Simulation summary

LDA predicts that the CuSbS2(001) surface (C2/c) (thickness t = 10.6 Å) has an E_vac − E_VBM of 5.1 eV. Experiment gives CuSbS2 (Pnma) an ionisation energy of 4.98 eV (surface cleaned in vacuo, no thermal treatment, Sb- and S-rich surface, XPS).
r2SCAN gives a neutral N vacancy in a sheet of PdN2O6 (36-atom cell) (remark: doubtful) an E_vac − E_VBM of 7.3 eV.
HSE06 predicts that the Li2SrAsH(100) surface (Cmcm) (thickness t = 4.2 Å) has an E_vac − E_VBM of 3.9 eV.
HSE12 predicts that the CuAlSe2(101) surface (P42/m) (thickness t = 8.3 Å) has an E_vac − E_VBM of 6.8 eV.
SCAN+rVV10 gives the LuAgTe2(100) surface (P-421m) (thickness t = 13.7 Å) an E_vac − E_VBM of 5.6 eV.
r2SCAN gives the (100) surface of TiMoVO6 (P42nm) (9.4 Å film) an E_vac − E_VBM of 5.6 eV.
HSE06 predicts that the ZnSnO3(010) surface (Pnc2) (thickness t = 11.7 Å) has an E_vac − E_VBM of 6.9 eV.
r2SCAN gives the monoclinic ZnAs2(001) surface (thickness t = 3.9 Å) an E_vac − E_VBM of 5.4 eV.